DFT results

Within r2SCAN+rVV10, the reaction N-H* + MoO2Cl2 → N-MoO2Cl* + HCl at a full inhibitor layer of aniline (bound by aniline + NH2* → C6H6N* + NH3; 3.8 per nm²), less one molecule per cell, on aminated monoclinic HfO2(001), with 3.8 bridging NH2 and 3.8 bridging OH per nm² (1.06 nm² cell) (remark: an unconfirmed saddle; the slab has a lower form) is found to have a reacting H–Cl bond distance at the saddle point of 1.41 Å, a reacting Mo–N bond distance at the saddle point of 2.11 Å, a reacting N–H bond distance at the saddle point of 1.62 Å and a reacting Mo–Cl bond distance at the saddle point of 3.56 Å.
Within transition-state theory on rev-vdW-DF2//r2SCAN+rVV10, dicarbonyl(cyclopentadienyl)(ethyl)ruthenium adsorbed on a full inhibitor layer of acetylacetone (enol) (bound by Hacac → C5H7O2* + ½ H2; 3.4 per nm²) on pristine (100) surface of TiN (1.78 nm² cell, gas at 10 Pa) (remark: not checked against measurements; its electronic state is in doubt; with estimated vibrations) is found to have a log10 θeq of the intact molecule at 250 °C, neglecting reactions of -10.6.
Within transition-state theory on ωB97M-V//r2SCAN+rVV10, the reaction C10H23Si* + H2 → C10H24Si + H* at a full inhibitor layer of (dimethylamino)dimethyl(octyl)silane (bound by SiMe2(nOct)(NMe2) + H* → SiC10H23* + C2H7N; 0.7 per nm²) on methylated amorphous SiO2 (a model of SiOCH), with 2.8 Si-CH3 and 1.4 OH per nm² (1.45 nm² cell, gas at 10 Pa) (remark: r2SCAN+rVV10 missed its lab check on layers' densities and losses; crowded by its periodic images; one patch of a glass that a learned potential made; the slab may have a lower form) is found to have an Arrhenius Ea of the reaction from the adsorbed state at 250 °C of 2.75 eV, a decadic logarithm of the rate coefficient in s⁻¹ for reaction out of the adsorbed state at 250 °C of -15.5, a lg(k_rev/s⁻¹), T = 250 °C of -4.2 and a log10 of the reaction probability per surface collision at 250 °C of -28.4.